DFT results

Within DFT (PBEsol), Pt2Mo-type MoNi2 (Immm) (remark: without LO-TO splitting) is found to have an ω<sub>max</sub>(Γ) of 260 cm^-1.